DFT results

FeAl6 (001) (Cmcm)/AlNbO4 (001) (C2/m) interface by r2SCAN+rVV10 with HSE06 band edges (remark: this method failed a lab check: a barrier's change between two metals on one substrate) -> Ec − EF at the interface 0.26 eV, EF − Ev at the interface 4.85 eV
amorphous Zn0.6Sc0.4O1.03N0.11 on GaN by r2SCAN with hybrid band edges (remark: a learned potential made the glass; this method failed a lab check: barrier for electrons) -> ΔEc (insulator relative to the semiconductor) 0.391 eV
NiGe/BeTe (110) by r2SCAN with HSE06 band edges (remark: this method failed a lab check: a barrier's change between two contacts on one III–V crystal; this method failed a lab check: a barrier's change between two nitrides or other such compounds on Si or Ge) -> Ec − EF at the interface 1.76 eV, EF − Ev at the interface 0.65 eV
β-Ga1.5Al0.5O3/β-In0.5Al1.5O3 heterostructure on β-AlGaO3(001) by a dielectric-dependent hybrid with spin–orbit coupling (remark: this method failed a lab check: barrier for holes) -> ΔEv (first layer relative to the second layer) 0.195 eV
Sc5Si3/Ge (111) by r²SCAN -> interfacial energy -0.02 J/m²
BP (100) (F-43m) deposited on ScN (100) (Fm-3m) by r2SCAN+rVV10 -> W_sep 2.60 J/m², shortest distance across the interface 1.45 Å, interfacial dipole 1.39 eV
hexagonal molybdenum disulfide (space group P63/mmc) by r²SCAN (remark: a coarse k-mesh leaves it low) -> ion-clamped dielectric constant 14.7; vs expt.: MoS2 (2H, P63/mmc): electronic permittivity = 15.2 (in the basal plane, 298 K, Lorentz oscillator reflectance fit)
Pnma GeSe(100) on R-3m Ba2NF(10-11) by r2SCAN+rVV10 -> W_sep 0.45 J/m², shortest distance across the interface 3.10 Å, interfacial dipole 1.77 eV
Hf2Si/AlN (0001) by r²SCAN -> interfacial energy 2.06 J/m²
Ta (110)/C49-structured ZrSi2 (001) stack by r2SCAN+rVV10 -> interfacial spacing d 2.15 Å
a-SiO2/largely crystalline HfO2 with a dipole layer of mixed oxide, 50% Al plus 50% Na by r²SCAN (remark: a learned potential made the glass) -> Vth shift -0.811 V, added thickness 1.756 Å, energy difference ΔE per cation relative to the parent oxide crystal -0.556 eV
MgO (100) (Fm-3m) deposited on Ca4As2O (001) (I4/mmm) by r2SCAN+rVV10 -> W_sep 0.61 J/m², shortest distance across the interface 2.47 Å, interfacial dipole -0.64 eV